DFT results

Formula, Space group, System, Method, Ionization potential (IP) [eV], lab value
rhombohedral BaBiO3, R-3, "(11-20) slab, film 9.3 angstroms in thickness", r2SCAN+rVV10, 5.25, -
In2Al2AsSb3, P1, "(0 1 0) slab, film 8.8 angstroms in thickness", GGA-PBEsol, 4.79, -
AgHg2AlS4, I-42m, "(100) surface, 11.5 Å film", LDA, 6.32, -
MoTe2, P-6m2, "sheet, 1 layer", rVV10, 5.01, "MoTe2 (P63/mmc): ionisation energy = 4.9 eV ((0001) face, photoemission)"
CuIrS2, R-3m, "(11-20) slab, film 10.7 angstroms in thickness", GGA-PBEsol, 5.20, -
Cs2SeF4Cl2, I4/m, "(1 0 1) slab, film 11.6 angstroms in thickness", GGA-PBEsol, 6.08, -
LaBrI2, -, freestanding sheet, PBEsol+D3(BJ), 6.20, -
Ga5N2P2Sb, R3m, "(11-20) slab, film 7.3 angstroms in thickness", r²SCAN, 4.63, -
Pt2AgTe3, P-3m1, "(0001) slab, film 5.2 angstroms in thickness", MS-PBEl, 4.62, -
WTiO4, Pmc21, "(1 1 0) slab, film 7.2 angstroms in thickness", BLYP, 4.43, -
Mg2AgGaSe4, I-42m, "(1 0 0) slab, film 8.9 angstroms in thickness", GGA-PBEsol, 5.87, -
Sr2CuCrO3S, P4/nmm, "(1 0 0) slab, film 9.7 angstroms in thickness", r2SCAN+rVV10, 3.23, -
Sr2Au2PAs, P-6m2, "(11-20) surface, 11.0 Å film", TASK, 3.42, -
SrNi2F6, P-31m, "(11-20) slab, film 5.2 angstroms in thickness", r²SCAN, 6.80, -
Cs2CuAuCl6, I4/mmm, "(1 0 0) slab, film 7.1 angstroms in thickness", optB88-vdW, 6.24, -
YTlGeBr6, -, "(11-20) film, about 14 Å thick (on the ordered crystal's own axes)", HISS, 7.20, -